* CuAgZnSiS2Te2 in C2: DFT-r2SCAN calculated VBM–CBM gap 0.40 eV
* LiLaRhSi2 in F222: HSE03 calculated VBM–CBM gap 0.00 eV
* MgZnGa(11-20) surface in P-6m2, 10.8 Å thin film: DFT-r2SCAN calculated VBM–CBM gap 0.00 eV
* KHSe3 in P-1: HISS calculated VBM–CBM gap 1.89 eV
* V3Rh7, (100) thin film, parent-cubic {110} orientation, thickness of about 13 Å, with replacement of the outermost rhodium by gold: BEEF-vdW calculated VBM–CBM gap 0.00 eV
* In2Ga2Al2AsSb5 in P1: SCAN calculated VBM–CBM gap 0.33 eV
* CrCuAl(0 0 1) surface in P4/nmm, 8.4 Å thin film: HSE12s calculated VBM–CBM gap 0.00 eV
* ScIn2GaAl3N7 in Cm: DFT-HSE06 calculated VBM–CBM gap 2.75 eV
* WFe2Ni in I-4m2: DFT-r2SCAN calculated VBM–CBM gap 0.00 eV
* Hf2Ni4ZnGa in P-3m1: vdW-DF3-opt2 calculated VBM–CBM gap 0.00 eV
* W3Si4 in I4/mmm, (100) surface, 4.8 Å film: DFT-r2SCAN calculated VBM–CBM gap 0.00 eV
* Ti2InN MAX phase: DFT-HSE06 calculated VBM–CBM gap 0.00 eV; vs observed: band gap = 0 eV (Cr2AlC type, a metal, no gap)